{"compound": "monoclinic As2Te3", "system": "point defect Zn(i)", "method": "DD-RSH-CAM", "distance from the Zn atom to its nearest neighbour, As (charge +2) [Å]": 2.49, "distance from the Zn atom to its nearest neighbour, As (charge 0) [Å]": 2.47}